clean (111) surface of iridium, surface Ir atom (bonded to 9 Ir, and to O of the adsorbate; 0.1 Å above the adsorbate-free surface's top heavy atom; one of 4 alike) beside the adsorbed product of the step MoO2Cl2 → MoOCl2* + O*, adsorbed at an areal density of 0.98/nm² / RPBE ΔSCF on r²SCAN+rVV10 geometries (remark: its lab check passed, but had no case like this; the product may have lower forms) / Ir 4f7/2 binding energy (referenced to the Fermi level, calibrated to one measured line) 60.58 eV / ΔEB(Ir 4f7/2) relative to the substrate line -0.23 eV